Compound & Case & Theory & Remark & Magnetic moment [μB/atom] \\
\hline
VPBr & isolated sheet, +1% biaxial strain in its plane & DFT-PBEsol & doubtful & 0.09 \\
gamma-dicobalt silicate & +1% uniaxial strain along [001] & DFT-PBE & - & 0.86 \\